Simulation summary

| crystal | space group | theory | result |
|---|---|---|---|
| InAgSiSe4 | No. 82 | PBEsol | elastic constant C13 26.94 GPa; elastic constant C33 49.32 GPa; elastic constant C44 24.46 GPa; Poisson's ratio (Hill average) 0.269 |
| TlSbTeO6 | No. 149 | PBEsol | elastic constant C13 24.55 GPa; elastic constant C33 46.56 GPa; elastic constant C44 13.39 GPa; Poisson's ratio (Hill average) 0.309; longitudinal speed of sound in a polycrystal 3.862 km/s; transverse speed of sound in a polycrystal 2.029 km/s |
| Al4Cu3Co | No. 123 | PBEsol | elastic constant C13 119.1 GPa; elastic constant C33 172.8 GPa; elastic constant C44 97.49 GPa; largest spin moment on one atom 0.340 μB; Poisson's ratio (Hill average) 0.290; longitudinal speed of sound in a polycrystal 6.299 km/s |
| Co2Rh | No. 129 | PBEsol | elastic constant C13 202.4 GPa; elastic constant C33 311.6 GPa; elastic constant C44 176.1 GPa; largest spin moment on one atom 1.700 μB; Poisson's ratio (Hill average) 0.285; longitudinal speed of sound in a polycrystal 6.231 km/s |